adsorbed Al monomer on fully H-capped Si(111) (one H per topmost Si) by r2SCAN+rVV10 (remark: the adatom is only metastable, as it can react with the surface; may depend on the cell and k-mesh) → nearest H neighbor distance in the transition-state geometry of the most favorable hop 2.23 Å, elevation above the unadsorbed surface's outermost atom at the activated state of the easiest hop 0.51 Å, abs(m_s) of the adatom from Hirshfeld partitioning, saddle point of the lowest-barrier hop 0.21 Bohr magnetons